Simulation summary

## 2H-WS₂ (space group P6₃/mmc), F substitutional on S (F(S))
r2SCAN+rVV10, against HSE06's band edges results
EC − ED: 0.81 eV
energy of the defect's acceptor level (E_VBM = 0): 1.32 eV
min(ET − EV, EC − ET) for the deepest defect level: 0.76 eV

## Li₆TlPb (space group R3̄m)
r2SCAN+rVV10 results
volume per atom: 18.2 Å3/atom

## Mg₈Ge₈As₁₂P₃N (space group C2)
r2SCAN, without spin-orbit coupling, over all directions results
effective mass of electrons: 0.22 m0

## Sr3InO (space group Pm-3m)
DFT-r2SCAN results
remark: the magnetic order is undecided
largest atomic magnetic moment: 0.28 Bohr magnetons
Js: 0.06 T
Fermi-level spin polarization magnitude: 52 %
energy gain of the FM state over the most stable alternative spin configuration: 0.0 meV per magnetic atom